Calculations on the Ir-rich 1/2[1 $\bar{1}$ 1](1 1 1) APB in CsCl-type IrAl with DFT (r2SCAN) yield an excess volume per area (against the perfect crystal with as many atoms) of 0.24 Å, a shortest Al-Al distance of 2.74 Å, a shortest Al-Ir distance of 2.46 Å and a shortest Ir-Ir distance of 2.80 Å. Calculations on the 90° asymmetrical (1 0 $\bar{3}$)/($\bar{5}$ 3 6) grain boundary of Ru$_{2}$Al$_{3}$ (Os$_{2}$Al$_{3}$ structure) with DFT (r2SCAN) yield an excess volume per area of 0.32 Å, a shortest Al-Al distance of 2.48 Å, a shortest Al-Ru distance of 2.33 Å and a shortest Ru-Ru distance of 2.50 Å. With DFT (r2SCAN), we obtain for the 93° asymmetrical ($\bar{1}$ $\bar{1}$ 0)/(1 4 $\bar{3}$) grain boundary of TiSi (FeB structure) (remark: a lower structure may exist) an excess volume per area of 0.16 Å, a shortest Si-Si distance of 2.27 Å, a shortest Si-Ti distance of 2.38 Å and a shortest Ti-Ti distance of 2.62 Å. Calculations on the 24.7° [110] ($\bar{6}$ 6 5)/($\bar{7}$ 7 1) ATGB in NiAl (CsCl structure) with DFT (r2SCAN) (remark: a lower structure may exist) yield an excess volume per area of 0.37 Å, a shortest Al-Al distance of 2.60 Å, a shortest Al-Ni distance of 2.26 Å and a shortest Ni-Ni distance of 2.33 Å. Calculations on the asymmetric 45.0° grain boundary (4 -4 1)/(-1 -14 10) (Σ99) in fcc Ir with DFT (r2SCAN) yield an excess volume per area of 0.38 Å and a shortest Ir-Ir distance of 2.47 Å. Calculations on the asymmetric 46.8° grain boundary (1 -12 8)/(14 -3 2) (Σ19) in fcc Rh with DFT (r2SCAN) yield an excess volume per area of 0.25 Å and a shortest Rh-Rh distance of 2.46 Å. With DFT (r2SCAN), we obtain for the asymmetric 48.9° grain boundary (1 -4 0)/(-10 -2 7) (Σ51) in bcc Ta (remark: a lower structure may exist; may depend on the cell's size) an excess volume per area of 0.25 Å and a shortest Ta-Ta distance of 2.61 Å. With DFT (r2SCAN), we obtain for the asymmetric 43.2° grain boundary (5 -8 4)/(-10 -2 1) (Σ35) in fcc Cu an excess volume per area of 0.31 Å and a shortest Cu-Cu distance of 2.28 Å. Calculations on the asymmetric 70° grain boundary (-1 -4 5 14)/(3 -2 -1 0) in hcp Zn with DFT (r2SCAN) (remark: a lower structure may exist; may depend on the cell's size) yield an excess volume per area of 0.19 Å and a shortest Zn-Zn distance of 2.43 Å. Calculations on the asymmetric 52° ($\bar{8}$ $\bar{3}$ 1)/(4 1 1) boundary in a θ-CuAl$_{2}$ bicrystal with DFT (r2SCAN) yield an excess volume per area of 0.01 Å, a shortest Al-Al distance of 2.59 Å, a shortest Al-Cu distance of 2.37 Å and a shortest Cu-Cu distance of 2.38 Å. Calculations on the asymmetric 48.9° grain boundary (1 -4 0)/(-10 -2 7) (Σ51) in fcc Al with DFT (r2SCAN) yield an excess volume per area of 0.43 Å and a shortest Al-Al distance of 2.59 Å. Calculations on the asymmetric 61.9° grain boundary (1 -5 5)/(-7 -1 1) (Σ17) in A15 Mo3Al with DFT (r2SCAN) (remark: may depend on the cell's size) yield an excess volume per area of 0.20 Å, a shortest Al-Al distance of 2.52 Å, a shortest Al-Mo distance of 2.49 Å and a shortest Mo-Mo distance of 2.39 Å. Calculations on the asymmetric 52.2° grain boundary (3 -4 0)/(2 -11 10) (Σ75) in fcc Ag with DFT (r2SCAN) (remark: a lower structure may exist; may depend on the cell's size) yield an excess volume per area of 0.32 Å and a shortest Ag-Ag distance of 2.66 Å. Calculations on the asymmetric 48.9° grain boundary (1 -4 0)/(-10 -2 7) (Σ51) in CsCl-type ScAl with DFT (r2SCAN) (remark: a lower structure may exist; may depend on the cell's size) yield an excess volume per area of 0.41 Å, a shortest Al-Al distance of 2.57 Å, a shortest Al-Sc distance of 2.73 Å and a shortest Sc-Sc distance of 2.97 Å. Calculations on the asymmetric 35.4° grain boundary (1 -4 1)/(-11 -4 5) (Σ27) in CsCl-type RhAl with DFT (r2SCAN) yield an excess volume per area of 0.46 Å, a shortest Al-Al distance of 2.65 Å, a shortest Al-Rh distance of 2.33 Å and a shortest Rh-Rh distance of 2.70 Å. Calculations on the asymmetric 75° grain boundary (1 -4 2)/(-1 0 6) in L10 TiAl with DFT (r2SCAN) (remark: without spin, though a magnetic state lies lower) yield an excess volume per area of 0.33 Å, a shortest Al-Al distance of 2.52 Å, a shortest Al-Ti distance of 2.57 Å and a shortest Ti-Ti distance of 2.58 Å. Calculations on the asymmetric 91° grain boundary (9 -1 2)/(0 1 -5) in C11b MoSi2 with DFT (r2SCAN) yield an excess volume per area of 0.38 Å, a shortest Si-Si distance of 2.35 Å, a shortest Si-Mo distance of 2.42 Å and a shortest Mo-Mo distance of 2.68 Å. With DFT (r2SCAN), we obtain for the asymmetric 35.4° grain boundary (1 -4 1)/(-11 -4 5) (Σ27) in fcc Au an excess volume per area of 0.31 Å and a shortest Au-Au distance of 2.68 Å. With DFT (r2SCAN), we obtain for the asymmetric 21.8° grain boundary (1 -5 3)/(1 -17 5) (Σ21) in CsCl-type RuAl (remark: a lower structure may exist) an excess volume per area of 0.34 Å, a shortest Al-Al distance of 2.43 Å, a shortest Al-Ru distance of 2.35 Å and a shortest Ru-Ru distance of 2.44 Å. With DFT (r2SCAN), we obtain for the 33° asymmetric boundary in hcp ruthenium where an ($\bar{1}$ $\bar{4}$ 5 14) plane meets an ($\bar{1}$ $\bar{5}$ 6 13) plane an excess volume per area of 0.33 Å and a shortest Ru-Ru distance of 2.29 Å. Calculations on the asymmetric 43.1° grain boundary (3 -15 5)/(13 -9 3) (Σ37) in fluorite CoSi2 with DFT (r2SCAN) yield an excess volume per area of 0.08 Å, a shortest Si-Si distance of 2.37 Å, a shortest Si-Co distance of 2.17 Å and a shortest Co-Co distance of 2.52 Å. With DFT (r2SCAN), we obtain for the asymmetric 50.1° grain boundary (2 -3 0)/(-2 8 -7) (Σ39) in L12 Al3Sc an excess volume per area of 0.43 Å, a shortest Al-Al distance of 2.48 Å, a shortest Al-Sc distance of 2.75 Å and a shortest Sc-Sc distance of 3.01 Å. With DFT (r2SCAN), we obtain for the Lu-rich antiphase boundary on (1 0 0) with displacement vector 1/2[1 -1 0] in L12 Al3Lu an excess volume per area (against the perfect crystal with as many atoms) of 0.38 Å, a shortest Al-Al distance of 2.94 Å, a shortest Al-Lu distance of 2.92 Å and a shortest Lu-Lu distance of 3.23 Å. Calculations on the asymmetric 96° grain boundary (1 1 -3)/(-1 2 0) in C54 TiSi2 (with a the shortest axis and c the longest) with DFT (r2SCAN) (remark: a lower structure may exist) yield an excess volume per area of 0.30 Å, a shortest Si-Si distance of 2.32 Å, a shortest Si-Ti distance of 2.44 Å and a shortest Ti-Ti distance of 2.83 Å. Calculations on the 50° ($\bar{3}$ 0 1)/($\bar{5}$ $\bar{1}$ 8) asymmetric grain boundary in C11b WSi$_{2}$ with DFT (r2SCAN) (remark: a lower structure may exist) yield an excess volume per area of 0.56 Å, a shortest Si-Si distance of 2.26 Å, a shortest Si-W distance of 2.46 Å and a shortest W-W distance of 2.80 Å. With DFT (r2SCAN), we obtain for the a fault with a vector of about [0.44 -0.38 0.5], which began as the Al-rich antiphase boundary on (2 1 0) with displacement vector 1/2[1 -1 1] in CsCl-type OsAl (remark: it slid to another displacement vector as it relaxed) an excess volume per area (against the perfect crystal with as many atoms) of 0.04 Å, a shortest Al-Al distance of 2.63 Å, a shortest Al-Os distance of 2.51 Å and a shortest Os-Os distance of 2.62 Å. With DFT (r2SCAN), we obtain for the asymmetric 48.2° grain boundary (5 -7 1)/(-1 -1 1) (Σ15) in fluorite AuAl2 an excess volume per area of 0.02 Å, a shortest Al-Al distance of 2.56 Å, a shortest Al-Au distance of 2.52 Å and a shortest Au-Au distance of 3.09 Å. With DFT (r2SCAN), we obtain for the asymmetric 35° grain boundary (4 -7 7)/(-8 -3 3) in D022 Al3Ti (remark: without spin, though a magnetic state lies lower) an excess volume per area of 0.37 Å, a shortest Al-Al distance of 2.47 Å, a shortest Al-Ti distance of 2.56 Å and a shortest Ti-Ti distance of 2.70 Å.